Calculated properties

HSE12s predicts that ordered Zr$_{2}$Te$_{0.25}$Se$_{0.5}$S$_{0.25}$ in Cm (superlattice period 1 + 1) has a calculated E$_{gap}$ of 0.00 eV. Measurements on WSe2 (P63/mmc) find a band gap of 1.21 eV (indirect, bulk). rVV10 predicts that 3R-WSe$_{2}$ has a calculated E$_{gap}$ of 0.95 eV. DFT-LDA gives Ta2Nb5V5 in P2/m (1 + 1 superlattice) a calculated E$_{gap}$ of 0.00 eV. MS-PBEl predicts that LaAg$_{2}$AlPb in I4mm (superlattice period 3 + 3) has a calculated E$_{gap}$ of 0.00 eV.